DFT results

formula; symmetry; theory; remark; E_mix (ref. MgCN2 and CdCN2, both R-3m) [meV/atom]
C3 Cd1 Mg2 N6; C2/m; rVV10; doubtful: it includes the strain energy of another functional's geometry; 5.083